Within SCAN+rVV10, In₃As₂Sb (space group Immm) is found to have a DOS within ~0.2 eV of EF of 0.522 states/eV per atom.

ZrAuGa (space group P6₃/mmc) was studied in optB88-vdW, where its DOS within ~0.2 eV of EF equals 0.744 states/eV per atom.